When the reaction Al-O + NH3 → Al-NH2 + H-O of one molecule with one Al-O bond in Al3O3N in non-crystalline form (at one 1.86 Å bond picked as typical, with the attacked Al bonded to 5 O and 1 N, and the leaving O to 3 Al at angles of 129° and 140° to the bond, before the molecule comes) is calculated with r2SCAN+rVV10 (remark: a learned potential made the glass), the net atomic charge on the attacked Al (Bader) is 2.51 e and the partial charge (Bader) on the leaving O is -1.66 e. We ran r2SCAN+rVV10 on the reaction Al-O + H2 → Al-H + H-O of one molecule with one Al-O bond in LaAlO3 in non-crystalline form (in the product, for one typical 1.76 Å Al–O bond, with the attacked Al bonded to 4 O and the leaving O to 2 Al and 1 La at 113° and 125° to the bond) (remark: a learned potential made the glass; other bonds change too; the attacked bond doesn't fully break) and found that its net atomic charge on the attacked Al (Bader) is 2.46 e, its partial charge (Bader) on the leaving O is -1.53 e, its q_Bader(attacking H of the molecule) is -0.70 e and its Bader charge on the transferred H atom is 0.63 e.